First-principles data

a-InGaZnO (In:Ga:Zn = 4:2:3), O atom (bonded to 2 In and 2 Ga; 3.67 Å from the defect) at interstitial H (charge -1; as a hydroxyl; nearest metals Zn at 2.3 Å, Zn at 2.5 Å, Zn at 2.7 Å, In at 2.7 Å and In at 2.8 Å) by HSE06 on r²SCAN geometries (remark: such values missed their lab check; a learned potential made the glass; it may ionize in a larger cell; metals trap two of the electrons, and in HSE06 such forms are almost never as stable as charge +1; the sign means little, as η is near 1) → quadrupole coupling C_Q of ¹⁷O 2.60 MHz
Ru-substituted Ti(0001) (one host atom replaced in the top layer) by BEEF-vdW on rescaled rev-vdW-DF2 geometries (remark: the same calculation in rev-vdW-DF2 missed its lab check on pure metals; magnetic, but relaxed without spin) → substitution energy (Ru taken from solid Ru, Ti returned to solid Ti) -0.96 eV, segregation energy (from the like site 4.5 Å deep, negative if this site is favored) -0.46 eV